Relaxed structures from a DFT study of these cases:
- As on Ga's site with added H near the interface of Al2O3 on cation-terminated In0.5Ga0.5As(001)
- As on Ga's site near the interface of Al2O3 on cation-terminated In0.5Ga0.5As(001)

They can include metastable forms and reference structures, such as a clean host or a free molecule. Learned potentials proposed many of the starting structures, and made any amorphous part.

A periodic cell (Al58As49Ga27H3In28O98, charge +3), relaxed in r2SCAN:
263
Lattice="11.849 0 0 0 11.7451 0 0.4268 0.5867 31.418" pbc="T T T"
In 0.483 0.126 0.003
Ga 9.133 3.141 0.063
O 7.877 10.615 0.105
Ga 2.669 3.305 0.18
In 11.481 6.616 0.239
In 6.128 0.065 0.418
Ga 2.93 9.183 0.843
Ga 8.996 9.305 0.78
As 4.399 4.752 1.493
As 7.66 1.818 1.615
As 10.288 4.736 1.642
As 7.555 7.492 1.678
As 1.732 1.655 1.802
As 1.574 7.479 1.83
As 10.568 10.804 1.849
As 4.439 10.643 2.014
In 0.125 3.254 3.026
In 5.938 3.256 3.002
Ga 9.018 0.384 3.141
Ga 3.143 6.093 3.162
Ga 8.919 6.144 3.165
In 6.012 8.938 3.222
In 0.1 9.143 3.268
Ga 3.029 0.358 3.399
As 10.358 1.847 4.637
As 1.731 4.641 4.617
As 7.497 4.718 4.609
As 7.678 10.523 4.564
As 4.51 1.825 4.72
As 4.35 7.612 4.726
As 10.333 7.606 4.668
As 1.675 10.556 4.806
Ga 9.242 3.607 5.816
In 5.97 11.833 6.012
Ga 3.08 3.239 6.143
In 0.167 6.169 6.073
Ga 8.933 9.062 6.098
In 0.087 0.397 6.156
In 5.986 6.178 6.171
Ga 3.023 9.077 6.217
H 8.497 2.198 7.198
As 1.732 1.774 7.631
As 4.425 4.677 7.638
As 10.379 4.748 7.624
As 7.604 7.644 7.622
As 10.352 10.546 7.62
As 1.675 7.606 7.655
As 4.401 10.541 7.652
As 7.382 1.421 7.92
Ga 3.049 0.282 9.108
In 11.954 3.211 9.063
Ga 3.043 6.127 9.101
Ga 8.979 6.2 9.08
In 5.964 9.042 9.095
In 11.945 9.055 9.163
In 5.932 3.297 9.27
As 8.994 11.87 9.259
As 4.365 1.737 10.619
As 10.37 1.715 10.621
As 1.645 4.703 10.581
As 7.653 4.737 10.574
As 4.415 7.556 10.6
As 10.349 7.577 10.601
As 1.687 10.559 10.564
As 7.561 10.469 10.688
Ga 2.999 3.245 12.046
Ga 3.01 9.033 12.001
In 6.012 0.373 12.131
Ga 8.941 3.263 12.083
In 6.044 6.15 12.131
In 11.95 6.145 12.141
Ga 9.02 8.984 12.129
In 11.979 11.937 12.155
As 4.402 10.488 13.38
As 1.636 1.842 13.516
As 7.632 1.834 13.55
As 4.405 4.656 13.509
As 10.372 4.635 13.574
As 7.644 7.587 13.622
As 1.669 7.662 13.578
As 10.321 10.478 13.551
Ga 3.078 0.287 14.765
Ga 9.002 0.3 14.945
Ga 3.059 6.136 14.966
In 5.992 9.153 14.961
In 5.948 3.22 15.08
Ga 9.026 6.069 15.117
In 11.819 8.986 15.144
In 11.925 3.223 15.183
As 1.624 10.719 16.215
As 7.464 10.79 16.333
As 4.498 1.461 16.351
As 4.502 7.564 16.407
As 10.381 1.57 16.535
As 1.782 4.726 16.507
As 7.653 4.554 16.555
As 10.387 7.431 16.723
Ga 2.917 9.075 17.431
Ga 8.77 9.13 17.521
Ga 3.078 2.912 17.648
In 6.433 6.459 17.828
Ga 8.893 2.819 18.041
In 0.458 0.471 18.066
O 1.521 8.04 18.138
In 6.093 0.407 18.342
In 0.564 6.199 18.368
O 7.376 8.195 18.389
O 1.621 2.14 18.581
O 7.869 1.499 18.934
O 4.355 3.349 18.93
H 9.666 3.738 19.016
O 2.819 10.051 19.086
O 8.757 10.192 19.121
O 3.359 6.033 19.503
O 4.329 0.722 19.588
Al 1.357 9.009 19.595
O 5.744 10.286 19.666
O 0.75 4.626 19.781
Al 4.579 4.853 19.79
O 6.069 5.85 19.793
Al 7.237 9.322 19.777
O 11.5 9.342 19.816
O 11.688 11.766 19.976
Al 1.168 2.956 20.086
Al 10.206 10.659 20.141
Al 4.049 10.809 20.157
O 11.828 6.966 20.466
Al 4.396 2.258 20.588
Al 8.038 1.481 20.766
O 11.475 2.509 20.808
O 6.295 2.206 20.889
O 2.289 8.335 20.937
Al 3.117 6.826 20.999
O 9.598 0.497 21.119
O 2.626 2.936 21.085
O 7.213 8.225 21.195
Al 0.487 5.52 21.269
Al 11.024 8.348 21.332
O 4.776 4.031 21.368
Al 6.222 6.727 21.37
O 9.606 9.548 21.408
O 8.587 3.107 21.494
Al 11.441 0.868 21.663
O 3.216 10.622 21.796
Al 10.315 3.297 21.94
Al 6.73 3.695 21.907
O 7.364 11.925 21.919
O 2.153 5.671 21.997
O 4.573 6.936 21.981
O 4.328 1.193 22.165
O 10.984 4.916 22.236
O 1.277 0.931 22.386
Al 3.095 4.084 22.44
O 6.953 5.444 22.353
O 9.921 7.396 22.46
Al 8.518 8.559 22.498
O 0.361 9.064 22.507
Al 2.18 9.252 22.467
Al 6.005 1.085 22.616
Al 8.997 11.495 22.818
Al 2.895 12.102 22.824
O 10.879 11.448 23.043
O 11.035 2.305 23.229
O 6.538 2.699 23.354
Al 10.304 6.04 23.491
O 1.628 3.753 23.601
O 2.904 8.101 23.63
O 4.187 4.75 23.693
O 8.573 9.966 23.673
Al 1.079 2.064 23.793
Al 3.83 6.559 23.801
O 7.625 7.688 23.827
Al 11.832 10.227 23.813
O 8.847 1.179 23.951
Al 7.301 5.986 24.04
O 1.819 10.338 24.06
O 8.978 5.174 24.233
O 6.184 0.466 24.38
O 2.826 1.293 24.355
O 11.785 6.368 24.431
Al 7.342 1.788 24.61
Al 1.211 5.113 24.725
O 5.307 6.797 24.734
Al 10.339 1.669 24.883
Al 8.197 8.936 25.097
Al 2.431 8.986 25.094
O 12.117 1.458 25.229
Al 5.067 4.656 25.237
O 6.829 4.78 25.248
O 11.047 9.55 25.231
O 2.662 5.939 25.255
O 6.378 9.54 25.395
O 9.494 7.559 25.544
Al 8.564 4.135 25.697
Al 11.433 7.771 25.695
O 10.258 3.346 25.768
Al 6.095 11.219 25.847
Al 3.72 1.464 25.876
Al 5.422 8.152 25.884
O 4.653 3.027 25.967
O 7.845 2.518 26.086
O 1.274 8.315 26.213
O 3.757 8.756 26.215
O 9.775 0.491 26.262
O 1.06 4.306 26.308
O 4.594 11.804 26.548
O 8.617 9.689 26.701
Al 10.31 10.498 26.688
Al 0.763 1.048 26.834
O 4.562 5.356 26.912
Al 2.647 5.104 27.013
Al 9.4 6.641 27.043
O 11.164 6.566 27.04
O 2.418 1.49 27.12
Al 11.44 3.663 27.071
O 6.593 7.471 27.086
O 12.118 11.174 27.054
O 8.762 5.024 27.249
O 6.965 12.04 27.205
Al 8.481 1.255 27.346
Al 2.624 8.094 27.589
Al 4.886 3.663 27.731
O 11.585 2.075 27.875
O 1.949 6.449 27.985
Al 7.659 8.817 28.034
Al 5.621 6.326 28.12
O 3.127 3.81 28.216
O 10.844 9.443 28.206
Al 5.423 12.11 28.333
Al 12.135 6.203 28.426
O 4.189 7.565 28.413
O 4.938 2.095 28.476
O 6.306 4.604 28.48
O 8.889 7.444 28.466
O 6.105 9.71 28.473
O 8.875 2.642 28.553
Al 12.226 10.417 28.609
Al 3.107 1.954 28.74
Al 8.051 4.197 28.698
O 11.76 4.497 28.678
O 1.972 9.521 28.693
O 9.239 12.022 28.798
O 3.725 11.905 29.149
Al 10.525 1.437 29.194
Al 10.02 8.461 29.446
Al 5.215 8.563 29.431
O 8.466 9.474 29.544
O 6.199 7.104 29.748
O 11.456 7.169 29.672
Al 8.063 11.135 29.748
O 11.747 11.783 29.707
Al 3.039 10.471 29.751
O 6.519 12.03 29.819
O 1.765 2.149 29.938
Al 0.653 3.539 29.99
O 8.353 4.737 30.426
O 10.915 2.678 30.574
O 4.199 9.386 30.592
H 4.195 3.287 30.68
O 1.486 4.646 31.077
O 10.503 8.813 31.175
O 2.151 10.781 31.248
In 6.982 6.194 31.392

A periodic cell (Al58As49Ga27H3In28O98, charge +3), relaxed in r2SCAN:
263
Lattice="11.849 0 0 0 11.7451 0 0.4268 0.5867 31.418" pbc="T T T"
In 0.447 0.15 0.006
Ga 9.099 3.168 0.085
O 7.9 10.684 0.099
Ga 2.634 3.349 0.189
In 11.472 6.626 0.241
In 6.13 0.105 0.431
Ga 2.912 9.21 0.841
Ga 8.991 9.346 0.774
As 4.367 4.784 1.476
As 10.252 4.771 1.643
As 7.648 1.844 1.653
As 7.522 7.566 1.65
As 1.647 1.707 1.788
As 1.555 7.507 1.827
As 10.557 10.824 1.873
As 4.416 10.681 2.002
In 5.908 3.31 3.016
In 11.875 3.257 3.079
Ga 8.884 6.224 3.136
Ga 9.021 0.401 3.196
Ga 3.112 6.115 3.159
In 6.006 9.003 3.245
Ga 2.939 0.381 3.344
In 0.087 9.156 3.29
As 7.509 4.792 4.534
As 4.406 1.834 4.627
As 1.691 4.652 4.591
As 7.665 10.553 4.619
As 10.305 1.871 4.698
As 4.34 7.636 4.703
As 10.309 7.624 4.668
As 1.666 10.575 4.81
In 5.952 0.246 5.982
Ga 8.939 3.455 5.961
Ga 3.03 3.239 6.114
In 0.112 6.143 6.071
In 5.963 6.17 6.132
Ga 8.934 9.067 6.145
In 11.877 0.368 6.181
Ga 3.046 9.109 6.221
As 7.268 2.171 7.166
As 1.735 1.732 7.618
As 4.339 4.727 7.601
As 10.361 4.679 7.572
As 1.67 7.595 7.612
As 7.619 7.578 7.62
As 4.486 10.558 7.625
As 10.387 10.473 7.694
H 8.215 1.334 8.024
In 11.914 3.146 9.043
Ga 3.091 0.248 9.084
In 5.915 3.295 9.085
Ga 2.999 6.129 9.087
Ga 9.018 6.114 9.065
In 6.027 9.034 9.093
In 11.961 8.986 9.172
As 9.033 11.769 9.326
As 1.671 4.607 10.55
As 7.691 4.607 10.507
As 1.744 10.481 10.533
As 10.457 1.574 10.649
As 4.474 1.681 10.552
As 4.451 7.513 10.551
As 10.39 7.482 10.614
As 7.688 10.324 10.745
Ga 3.069 3.147 11.999
Ga 9.006 3.152 12.039
In 6.125 6.079 12.02
Ga 3.052 8.957 11.987
In 6.091 0.264 12.08
In 11.999 6.035 12.136
Ga 9.072 8.849 12.191
In 0.215 11.839 12.16
As 4.517 4.577 13.409
As 4.436 10.425 13.353
As 1.712 1.742 13.515
As 7.684 1.748 13.525
As 10.367 10.411 13.539
As 10.374 4.571 13.572
As 7.644 7.482 13.623
As 1.701 7.585 13.564
Ga 3.103 11.894 14.797
Ga 3.203 6.075 14.854
In 6.013 3.155 15.044
In 5.992 9.072 14.953
Ga 9.04 11.974 14.958
In 11.854 3.034 15.128
Ga 9.057 6.034 15.141
In 11.794 8.877 15.145
As 2.018 4.392 16.209
As 1.619 10.585 16.227
As 4.62 1.32 16.31
As 7.46 10.73 16.308
As 4.488 7.501 16.431
As 10.426 1.426 16.612
As 7.69 4.484 16.557
As 10.385 7.382 16.743
Ga 8.793 9.096 17.526
Ga 2.904 9.017 17.559
Ga 3.202 2.677 17.666
In 6.494 6.429 17.799
Ga 8.937 2.771 18.043
O 1.508 7.846 18.193
In 0.599 12.055 18.16
In 1.635 5.78 18.251
In 6.154 0.359 18.381
O 7.394 8.171 18.413
O 1.664 2.095 18.607
O 4.364 3.365 18.935
O 7.886 1.485 18.957
H 9.701 3.691 19.021
O 3.042 10.069 19.001
O 8.745 10.198 19.118
O 3.367 6.026 19.527
O 4.374 0.761 19.6
Al 0.923 8.406 19.736
O 5.829 10.343 19.714
O 0.806 4.653 19.793
Al 4.634 4.84 19.81
O 6.067 5.881 19.788
Al 7.264 9.32 19.785
O 11.283 9.284 19.815
O 11.694 11.722 20.037
Al 1.194 2.945 20.1
Al 4.095 10.825 20.148
Al 10.151 10.704 20.156
Al 4.427 2.267 20.625
O 11.898 7.11 20.664
Al 8.04 1.509 20.787
O 11.493 2.534 20.803
O 6.312 2.251 20.906
O 2.297 8.364 20.874
O 9.604 0.552 21.122
O 2.648 2.949 21.097
Al 3.144 6.875 21.054
O 7.212 8.244 21.215
Al 0.489 5.56 21.272
O 4.78 4.059 21.388
Al 6.244 6.74 21.373
O 8.594 3.143 21.507
Al 10.898 8.447 21.463
O 9.516 9.685 21.51
Al 11.442 0.889 21.68
O 3.24 10.653 21.787
Al 10.323 3.325 21.932
Al 6.771 3.714 21.94
O 7.367 11.953 21.932
O 2.171 5.689 21.982
O 4.601 6.958 21.978
O 4.341 1.216 22.189
O 10.955 4.969 22.198
O 1.281 0.958 22.393
O 6.961 5.469 22.37
Al 2.168 9.307 22.406
Al 3.097 4.102 22.455
O 9.836 7.456 22.502
O 0.341 9.163 22.496
Al 6.013 1.099 22.65
Al 8.429 8.627 22.566
Al 8.996 11.499 22.825
Al 2.899 12.117 22.836
O 10.871 11.501 23.077
O 11.043 2.347 23.224
O 6.541 2.721 23.378
Al 10.273 6.071 23.488
O 1.613 3.792 23.595
O 2.874 8.12 23.575
O 4.177 4.776 23.71
O 8.525 10.016 23.745
Al 1.084 2.093 23.801
Al 3.804 6.582 23.842
Al 11.849 10.3 23.845
O 8.846 1.213 23.94
O 7.575 7.73 23.873
O 1.839 10.384 24.042
Al 7.267 6.026 24.07
O 8.955 5.216 24.243
O 6.187 0.486 24.398
O 2.821 1.332 24.359
O 11.759 6.402 24.413
Al 7.35 1.803 24.628
Al 1.185 5.148 24.727
O 5.293 6.831 24.74
Al 10.333 1.694 24.877
Al 2.42 9.004 25.056
O 12.111 1.479 25.227
Al 5.061 4.651 25.248
O 2.633 5.986 25.245
Al 8.166 8.969 25.151
O 11.035 9.591 25.23
O 6.816 4.803 25.262
O 6.356 9.572 25.425
O 9.475 7.601 25.561
Al 8.557 4.164 25.706
Al 11.41 7.811 25.696
O 10.253 3.38 25.756
Al 3.702 1.485 25.892
Al 5.407 8.179 25.902
Al 6.079 11.248 25.871
O 4.645 3.039 25.978
O 7.842 2.55 26.094
O 1.259 8.348 26.181
O 3.736 8.78 26.184
O 9.757 0.522 26.254
O 1.049 4.335 26.302
O 4.574 11.828 26.559
O 8.6 9.726 26.736
Al 10.29 10.535 26.701
Al 0.743 1.079 26.843
O 4.543 5.377 26.901
Al 2.632 5.134 27.02
O 11.154 6.596 27.034
O 2.398 1.521 27.127
Al 11.424 3.696 27.071
Al 9.389 6.673 27.058
O 6.595 7.489 27.081
O 12.098 11.205 27.056
O 6.946 12.08 27.215
O 8.756 5.051 27.257
Al 8.469 1.284 27.353
Al 2.605 8.132 27.569
Al 4.868 3.688 27.743
O 11.557 2.107 27.868
O 1.932 6.488 27.971
Al 5.612 6.35 28.114
Al 7.646 8.842 28.062
O 3.11 3.842 28.216
O 10.832 9.468 28.207
Al 12.122 6.235 28.427
O 4.179 7.599 28.376
Al 5.407 12.143 28.353
O 4.917 2.125 28.491
O 6.291 4.63 28.469
O 8.877 7.472 28.482
O 6.088 9.729 28.472
O 8.857 2.668 28.558
Al 12.208 10.448 28.612
Al 8.036 4.225 28.709
O 11.745 4.529 28.67
O 1.958 9.554 28.676
Al 3.083 1.985 28.755
O 9.23 12.046 28.785
Al 10.502 1.474 29.198
O 3.705 11.935 29.155
Al 5.189 8.586 29.426
Al 10.013 8.491 29.459
O 8.453 9.506 29.562
O 6.174 7.127 29.738
O 11.444 7.2 29.67
Al 3.016 10.498 29.75
O 11.723 11.814 29.703
Al 8.059 11.172 29.756
O 6.508 12.053 29.828
O 1.728 2.18 29.928
Al 0.623 3.573 29.997
O 8.324 4.762 30.432
O 10.886 2.714 30.573
O 4.168 9.401 30.581
H 4.141 3.304 30.68
O 1.46 4.698 31.058
O 10.502 8.844 31.179
O 2.126 10.809 31.243
In 6.957 6.233 31.4

A periodic cell (Al58As49Ga27H3In28O98, charge +3), relaxed in r2SCAN:
263
Lattice="11.849 0 0 0 11.7451 0 0.4268 0.5867 31.418" pbc="T T T"
In 0.489 0.119 0
Ga 9.128 3.116 0.069
O 7.873 10.578 0.11
Ga 2.663 3.293 0.19
In 11.477 6.59 0.239
In 6.158 0.074 0.413
Ga 2.925 9.166 0.837
Ga 8.982 9.263 0.792
As 4.404 4.732 1.504
As 7.675 1.808 1.646
As 10.274 4.72 1.642
As 7.562 7.439 1.729
As 1.719 1.648 1.813
As 1.572 7.46 1.826
As 10.564 10.779 1.831
As 4.463 10.627 1.969
In 0.109 3.266 3.032
In 5.954 3.268 3.039
Ga 9.049 0.349 3.16
Ga 3.146 6.083 3.161
Ga 8.906 6.058 3.228
In 6.013 8.936 3.22
In 0.07 9.112 3.249
Ga 3.087 0.347 3.346
As 10.33 1.87 4.647
As 1.727 4.643 4.623
As 7.638 10.545 4.577
As 4.507 1.816 4.721
As 7.55 4.597 4.705
As 4.367 7.593 4.723
As 10.32 7.581 4.674
As 1.758 10.483 4.721
In 0.432 0.633 5.808
Ga 8.823 8.989 6.037
In 6.031 0.192 6.097
Ga 3.11 3.268 6.146
In 0.132 6.132 6.088
In 5.996 6.124 6.14
Ga 9.021 3.259 6.18
Ga 3.075 9.067 6.228
H 10.687 11.567 6.982
As 7.582 1.736 7.642
As 10.356 4.724 7.622
As 1.67 7.608 7.628
As 7.574 7.603 7.634
As 4.427 10.565 7.642
As 1.762 1.817 7.667
As 4.424 4.699 7.653
As 10.109 10.409 7.802
Ga 3.086 0.287 9.108
In 11.929 3.246 9.078
Ga 3.036 6.147 9.102
Ga 8.988 6.172 9.09
In 5.963 9.055 9.095
As 8.871 0.293 9.228
In 5.988 3.252 9.176
In 0.171 9.051 9.207
As 10.355 1.739 10.627
As 4.387 1.773 10.594
As 1.646 4.721 10.583
As 7.622 4.739 10.568
As 4.408 7.577 10.6
As 10.339 7.607 10.588
As 1.704 10.605 10.584
As 7.532 10.54 10.661
Ga 3.013 3.267 12.032
Ga 3.013 9.051 12.012
In 5.989 0.397 12.136
Ga 8.925 3.294 12.081
In 6.036 6.162 12.123
In 11.94 6.166 12.136
Ga 9.017 9.036 12.104
In 11.959 11.965 12.162
As 4.39 10.512 13.392
As 1.637 1.867 13.503
As 7.625 1.852 13.547
As 4.404 4.673 13.511
As 10.362 4.659 13.571
As 7.638 7.621 13.594
As 1.663 7.677 13.576
As 10.313 10.499 13.555
Ga 3.063 0.306 14.768
Ga 8.992 0.324 14.947
Ga 3.054 6.151 14.965
In 5.99 9.171 14.955
In 5.946 3.235 15.081
Ga 9.021 6.099 15.108
In 11.813 8.998 15.144
In 11.922 3.245 15.174
As 1.615 10.732 16.217
As 4.496 1.472 16.348
As 7.463 10.801 16.334
As 4.502 7.58 16.402
As 10.38 1.592 16.531
As 7.653 4.575 16.548
As 1.782 4.737 16.507
As 10.385 7.444 16.723
Ga 2.915 9.088 17.427
Ga 8.769 9.141 17.521
Ga 3.078 2.919 17.647
In 6.428 6.471 17.827
Ga 8.891 2.834 18.041
In 0.45 0.484 18.064
O 1.522 8.05 18.136
In 6.094 0.415 18.341
In 0.574 6.204 18.374
O 7.375 8.204 18.389
O 1.62 2.146 18.579
O 7.872 1.508 18.932
O 4.355 3.353 18.93
H 9.657 3.756 19.019
O 2.821 10.057 19.086
O 8.759 10.198 19.123
O 3.357 6.035 19.503
O 4.331 0.726 19.587
Al 1.361 9.017 19.595
O 5.746 10.291 19.669
O 0.752 4.628 19.784
Al 4.58 4.857 19.79
O 6.068 5.855 19.791
Al 7.238 9.327 19.779
O 11.503 9.344 19.819
O 11.689 11.769 19.974
Al 1.169 2.957 20.087
Al 10.209 10.661 20.142
Al 4.052 10.813 20.157
O 11.829 6.966 20.466
Al 4.398 2.261 20.587
Al 8.041 1.482 20.765
O 11.477 2.51 20.808
O 6.297 2.207 20.889
O 2.291 8.337 20.936
Al 3.118 6.827 21.001
O 9.601 0.498 21.12
O 2.628 2.936 21.085
O 7.215 8.226 21.196
Al 0.488 5.52 21.272
Al 11.026 8.348 21.333
O 4.777 4.033 21.367
Al 6.224 6.728 21.37
O 9.608 9.549 21.409
O 8.589 3.106 21.497
Al 11.443 0.869 21.664
O 3.219 10.622 21.796
Al 10.317 3.297 21.942
Al 6.734 3.695 21.908
O 7.367 11.924 21.917
O 2.154 5.671 21.999
O 4.574 6.933 21.982
O 4.33 1.193 22.164
O 10.985 4.915 22.239
O 1.28 0.93 22.386
Al 3.096 4.083 22.439
O 6.954 5.443 22.353
O 9.924 7.395 22.461
Al 8.521 8.557 22.498
O 0.365 9.062 22.508
Al 2.184 9.252 22.468
Al 6.008 1.084 22.615
Al 9 11.493 22.817
Al 2.899 12.102 22.822
O 10.882 11.445 23.043
O 11.038 2.302 23.229
O 6.54 2.697 23.355
Al 10.304 6.04 23.494
O 1.63 3.75 23.601
O 2.908 8.098 23.63
O 4.19 4.746 23.694
O 8.576 9.964 23.674
Al 1.082 2.061 23.794
Al 3.834 6.556 23.802
O 7.63 7.685 23.828
Al 11.834 10.224 23.814
O 8.849 1.175 23.951
Al 7.298 5.985 24.043
O 1.822 10.335 24.062
O 8.978 5.172 24.234
O 6.186 0.461 24.378
O 2.828 1.289 24.356
O 11.789 6.365 24.43
Al 7.344 1.784 24.61
Al 1.214 5.11 24.725
O 5.315 6.795 24.73
Al 10.342 1.662 24.883
Al 8.202 8.932 25.097
Al 2.434 8.982 25.094
O 12.12 1.453 25.23
Al 5.071 4.642 25.235
O 6.831 4.773 25.247
O 11.05 9.545 25.232
O 2.666 5.935 25.254
O 6.383 9.535 25.396
O 9.5 7.552 25.543
Al 8.566 4.128 25.696
Al 11.438 7.766 25.695
O 10.261 3.339 25.768
Al 6.097 11.214 25.845
Al 3.722 1.455 25.877
Al 5.427 8.146 25.885
O 4.657 3.017 25.967
O 7.848 2.512 26.087
O 1.279 8.309 26.213
O 3.762 8.749 26.214
O 1.064 4.3 26.307
O 9.778 12.229 26.263
O 4.597 11.796 26.548
O 8.622 9.681 26.703
Al 10.313 10.491 26.689
Al 0.767 1.04 26.834
O 4.568 5.347 26.908
Al 2.653 5.097 27.012
Al 9.406 6.631 27.04
O 11.17 6.557 27.038
O 2.422 1.482 27.121
Al 11.444 3.655 27.07
O 6.598 7.463 27.085
O 12.121 11.167 27.054
O 8.766 5.014 27.25
O 6.968 12.032 27.202
Al 8.484 1.246 27.347
Al 2.631 8.086 27.588
Al 4.891 3.655 27.731
O 11.588 2.068 27.875
O 1.956 6.441 27.984
Al 7.666 8.806 28.034
Al 5.628 6.317 28.119
O 3.132 3.803 28.215
O 10.85 9.433 28.208
Al 5.431 12.105 28.335
Al 12.142 6.194 28.423
O 4.197 7.555 28.41
O 4.943 2.089 28.478
O 6.31 4.595 28.478
O 8.895 7.43 28.464
O 6.114 9.7 28.479
O 8.879 2.632 28.553
Al 12.232 10.408 28.607
Al 3.111 1.948 28.741
Al 8.056 4.188 28.7
O 11.763 4.489 28.677
O 1.979 9.514 28.689
O 9.243 12.01 28.8
Al 10.529 1.426 29.192
O 3.733 11.899 29.151
Al 10.026 8.446 29.445
Al 5.221 8.552 29.433
O 8.473 9.459 29.542
O 11.467 7.162 29.669
Al 3.045 10.463 29.747
Al 8.069 11.117 29.749
O 11.753 11.774 29.705
O 6.204 7.092 29.752
O 6.534 12.028 29.817
O 1.768 2.143 29.937
Al 0.652 3.53 29.991
O 8.353 4.719 30.432
O 10.916 2.665 30.574
O 4.198 9.37 30.588
H 4.187 3.277 30.686
O 1.481 4.639 31.081
O 10.491 8.78 31.182
O 2.152 10.772 31.243
In 6.981 6.181 31.401
